First-principles data

At the r2SCAN+rVV10 level, the reaction O-H* + ZnEt2 → O-ZnEt* + C2H6 (ZnEt2 = diethylzinc) at a full inhibitor layer of (dimethylamino)trimethylsilane (bound by SiMe3(NMe2) + H* → SiC3H9* + C2H7N; 2.8 per nm²), less one molecule per cell, on amorphous SiO2 with 4.1 OH per nm² (1.45 nm² cell) (remark: one patch of a glass that a learned potential made; the slab has a lower form) shows a Bader charge of the reacting O atom at the transition state of -1.49 e, a Bader charge of the reacting H atom at the transition state of 0.46 e, a Bader charge of the reacting Zn atom at the transition state of 0.95 e and a Bader charge of the reacting C atom at the transition state of -0.41 e.